crystal; symmetry; functional; B0 [GPa]
orthorhombic RuWSi; Pnma, No. 62; r2SCAN meta-GGA; 291
tetragonal TiMg₃₀CaO₃₂; P4/mmm, No. 123; r2SCAN+U; 164
monoclinic Li₂C₆H₂O₄·2H₂O; C2/m, No. 12; r2SCAN meta-GGA; 36
triclinic CsB₁₂N₁₅; P1, No. 1; r2SCAN meta-GGA; 90